Computed values

DFT (r2SCAN) run on Ba2Sc2B4O11 (#14) finished: net magnetic moment = 0.00 μB per atom
r2SCAN+U run on FeNaRb2F6 (#225) finished: calculated band gap = 3.96 eV